Simulation summary

| Compound | Space group | Functional | Result |
|---|---|---|---|
| tetragonal CaLa2GeN | P4/mmm, tetragonal | r2SCAN | EFG Vzz (N) 2.15 ×10²¹ V/m²; asymmetry parameter η of the N EFG tensor 0.00; magnitude of the N quadrupole coupling constant 1.06 MHz; highest NQR transition frequency for N 0.798 MHz |
| monoclinic ZnCrAs2O7 | P21/c, monoclinic | r2SCAN+U | EFG Vzz (Zn) 3.47 ×10²¹ V/m²; asymmetry parameter η of the Zn EFG tensor 0.14; magnitude of the Zn quadrupole coupling constant 10.2 MHz; highest NQR transition frequency for Zn 3.06 MHz; EFG Vzz (Cr) -3.22 ×10²¹ V/m²; asymmetry parameter η of the Cr EFG tensor 0.81 |